Calculated properties

With r2SCAN meta-GGA, we obtain for a Ga atom (bonded to 4 O; 2.91 Å from the defect) at an O vacancy holding one H (charge -1; as H on metal; the missing O was bonded to 2 Ga and 1 Zn; nearest metals Zn at 1.5 Å, Ga at 1.7 Å, Ga at 2.1 Å, In at 3.3 Å and In at 3.8 Å) in amorphous InGaZnO4 of low density (5.24 g/cm³) (remark: such values missed their lab check; a learned potential made the glass; metals trap two of the electrons, and in HSE06 such forms are almost never as stable as charge +1) a ⁷¹Ga quadrupole coupling C_Q (eQV_zz/h) of -17.1 MHz and an EFG asymmetry parameter η of 0.64.

With LAK on r²SCAN geometries, we obtain for a Ga atom (bonded to 5 O; 3.97 Å from the defect) at an O vacancy (charge +2; the missing O was bonded to 1 In, 1 Ga and 2 Zn; nearest metals Zn at 1.7 Å, In at 2.3 Å, Ga at 2.5 Å, Zn at 3.1 Å and Zn at 3.3 Å) in amorphous mixed oxide of indium, gallium and zinc in the atomic proportions 1:1:2 (remark: such values missed their lab check; a learned potential made the glass; includes a lasting rearrangement of the glass) a ⁷¹Ga quadrupole coupling C_Q (eQV_zz/h) of -11.1 MHz.

Calculations on a Ga atom (bonded to 5 O at 1.84 to 2.13 Å) in amorphous mixed oxide of indium, gallium and zinc in the atomic proportions 2:2:1 (defect-free, quenched sample 5) with HSE06 on r²SCAN geometries (remark: such values missed their lab check; a learned potential made the glass) yield a ⁷¹Ga quadrupole coupling C_Q (eQV_zz/h) of 8.5 MHz.

Calculations on a Ga atom (bonded to 5 O; 3.62 Å from the defect) at interstitial H (charge -1; as H on metal; nearest metals Ga at 1.5 Å, Ga at 2.5 Å, In at 2.5 Å, Ga at 3.0 Å and Ga at 3.2 Å) in amorphous In-Ga oxide (In:Ga = 1:5) with r2SCAN meta-GGA (remark: such values missed their lab check; a learned potential made the glass; usually not the lowest form at this charge; includes a lasting rearrangement of the glass) yield a ⁷¹Ga quadrupole coupling C_Q (eQV_zz/h) of 22.4 MHz and an EFG asymmetry parameter η of 0.52.